Calculated properties

compound	case	theory	remark	potential energy gain after 4.75 fs [eV]	potential energy gain after 9.24 fs [eV]	potential energy gain after 15.04 fs [eV]	potential energy gain after 21.6 fs [eV]	potential energy gain after 29.87 fs [eV]	potential energy gain after 40.35 fs [eV]
rearranged form of amorphous HfO2 with F, then modified (added HF: 0.8 per nm²)	recoil ejection of OH from the surface, 1.19 nm² cell, 0 K, one simulation of a 11.13 eV kick along the outward normal to the whole OH unit, which is anchored by 2 O-Hf bonds and whose O sits 2.52 Å below the top atom	r2SCAN molecular dynamics	a learned potential made the glass	0.65	1.99	4.16	5.55	5.90	6.45